Calculated properties

Crystal	System	Method	Remark	Result
decomposition of surface-bound SiH₄ to surface-bound SiH₃ and H on Ru(101̄5) with 5.9 coadsorbed Si atoms per nm²	slab cell with a surface area of 1.35 nm²	RPBE//rev-vdW-DF2	no saddle was found on the path	energy of the proposed path's top above the separately adsorbed products 1.00 eV; energy of the proposed path's top relative to the gas-phase reactant -1.20 eV
dissociative step H₂* → 2 H* on the Rh(111) slab precovered to 2.5 MeCp nm⁻²	slab cell with a surface area of 1.57 nm²	rev-vdW-DF2	this method missed its lab check on clean surfaces' barriers; no saddle, as the path falls straight to the products	energy of the proposed path's top above the separately adsorbed products 0.80 eV
reaction Al(CH₃)₃* → Al(CH₃)₂* + CH₃* on Al/Ir-terminated IrAl(110) precovered with 2.9 PF₃ per nm²	slab cell with a surface area of 1.02 nm²	rev-vdW-DF2	this method missed its lab check on clean surfaces' barriers; a bond is so stretched that an adsorbate may be little more than its pieces; no saddle, as the path falls straight to the products	energy of the proposed path's top above the separately adsorbed products 0.73 eV
the reaction Si3H8* → SiH3SiH2SiH2* + H* on Co/Si-terminated CoSi(100) precovered with 1.3 iPr-amd per nm²	1.56 nm² cell, iPr-amd: N,N'-diisopropylacetamidinate	optB88-vdW//rev-vdW-DF2	the same calculation in rev-vdW-DF2 missed its lab check on clean surfaces' barriers; no saddle, as the path falls straight to the products	energy of the proposed path's top above the separately adsorbed products 0.14 eV; energy of the proposed path's top relative to the gas-phase reactant -2.71 eV
the reaction SiH2I2* → SiH2I* + I* on Si-terminated C54-TiSi2(111) precovered with 3.9 (Cp) per nm²	1.82 nm² cell	rev-vdW-DF2	this method missed its lab check on clean surfaces' barriers; the surface itself rearranges; the layer has a lower arrangement that the search missed; the barrier may be far too high, as the top wasn't joined to the reactant; no saddle, as the path falls straight to the products	energy of the proposed path's top above the separately adsorbed products 0.69 eV
splitting of surface-bound Si₃H₈ into adsorbed SiH₃SiH₂SiH₂ and one hydrogen adatom on the silicon-terminated (101̄2) face of NbSi₂ precovered with 16.9 niobium atoms per square nanometer	slab cell with a surface area of 1.53 nm²	RPBE//rev-vdW-DF2	the surface itself rearranges; the layer rearranges into a lower form than its reference; an adsorbed state may be short-lived; the layer is metastable; no saddle, as the path falls straight to the products; a reactant or product has no intact minimum; further bonds break past the saddle	energy of the proposed path's top above the separately adsorbed products 2.21 eV
elementary step HI_ad → H_ad + I_ad on the Ir(111) surface in the presence of 2.9 coadsorbed CH₂CHCH₂ per nm²	slab cell with a surface area of 1.03 nm²	RPBE//rev-vdW-DF2	no saddle, as the path falls straight to the products	energy of the proposed path's top above the separately adsorbed products 1.28 eV